First-principles data

crystal & symmetry & case & theory & local magnetic moment of the topmost V atoms [μB] \\
\hline
SrV(PO$_4$)$_2$ & C2/m, monoclinic & (11$\bar{1}$) surface, top layer O, then a half layer of Sr and PO & r²SCAN+U & 0.78 \\
V$_6$ZnAl$_5$ & Immm, orthorhombic & (123) surface, top layer V$_6$ZnAl$_5$, then V$_6$ZnAl$_5$ & DFT (r2SCAN) & 2.01 \\